First-principles data

amorphous InGaZnO4 with a low mass density of 4.75 g cm⁻³, O atom (bonded to 2 Ga and 1 Zn; 2.92 Å from the defect) at an O vacancy (charge +2; the missing O was bonded to 2 In and 1 Ga; nearest metals In at 2.1 Å, In at 2.3 Å, Ga at 2.7 Å, Ga at 3.3 Å and Ga at 3.9 Å)
functional: HSE06 on r²SCAN geometries
remark: such values missed their lab check; a learned potential made the glass; the sign means little, as η is near 1
C_Q(¹⁷O): -5.03 MHz

Os2Al3 (space group I4/mmm), aluminum-on-osmium-site plus osmium monovacancy pair
functional: DFT (PBEsol)
remark: not checked against measurements; uses lower magnetic states in which it wasn't relaxed
pairing energy (energy released on pairing) for Os vacancy and Al on Os's site: 0.30 eV

gas-phase dissociative ionization e⁻ + Ir(iPr-amd)(CO) → Ir(CO) + iPr-amd⁺ (rearranged) + 2 e⁻, iPr-amd: N,N'-diisopropylacetamidinato
functional: r²SCAN-D4//ωB97X-D3(BJ)
remark: not checked against measurements
thermochemical onset at 0 K: 9.33 eV

oxidation of the Ge–Si bond in the SiGe cluster model Ge(SiH3)2F-SiH3 by H2O2 in aqueous solution, 3 additional explicit waters, etchant concentration 1 mol L⁻¹, via a stepwise oxidation mechanism, not the lowest route located
functional: LC-ωPBE-D3(BJ)/SMD//B3LYP-D4
remark: this method missed its lab check; ωB97M-V's barriers for Ge and SiGe are far above those from measured etch rates
Δ‡G at 25 °C (greatest increase from the reactants or any preceding local minimum): 139.6 kJ mol⁻¹

amorphous In-Ga-Zn-O (In:Ga:Zn = 1:4:1), Ga atom (bonded to 6 O at 1.91 to 2.33 Å), defect-free, melt-quenched sample 1
functional: LAK on r²SCAN geometries
remark: such values missed their lab check; a learned potential made the glass
⁷¹Ga C_Q: -13.7 MHz

Cu(111) with an adatom, reaction Cu(hfac)* + Hhfac(g) → Cu(hfac)2* + 0.5 H2(g) at the added Cu atom (originally bonded to 3 Cu), 1.37 nm² cell
functional: rev-vdW-DF2//r²SCAN+rVV10
remark: not checked against measurements; a state may be metastable; crowded by its periodic images
reaction energy of the ligand's uptake: -0.44 eV

4-formula-unit SrTiO3 perovskite supercell with 1 Zr substituted for Ti, monodomain P1 phase in a (001) film, misfit strain u_m = +1%, pseudocubic axes a ≤ b, constant-strain conditions, T = 0 K
functional: DFT (LDA)
remark: the same calculation in r2SCAN+rVV10 missed its lab check; for one orientation of the dopants; the cell is polar, so this may be a frozen ferroelectric's response; omits the quantum motion that keeps real SrTiO3 non-polar
directionally averaged static relative permittivity ε_r: 67.5
total (electronic + ionic) out-of-plane dielectric constant: 62.9
static dielectric constant ε_0 in the a direction: 66.6
zero-frequency dielectric constant for E ∥ b: 72.9
static k value in the c direction: 62.9

gaseous PHBr, name: bromohydridophosphorus
functional: binary-encounter-Bethe (BEB) theory on Hartree-Fock orbitals with an ωB97M-V threshold
remark: not checked against measurements
electron-impact ionization rate constant (Maxwellian EEDF, T_e = 2 eV): 3.2e-16 m³/s
electron-impact ionization rate constant (Maxwellian EEDF, T_e = 3 eV): 2.4e-15 m³/s
electron-impact ionization rate constant (Maxwellian EEDF, T_e = 5 eV): 1.4e-14 m³/s
electron-impact ionization rate constant (Maxwellian EEDF, T_e = 10 eV): 6.6e-14 m³/s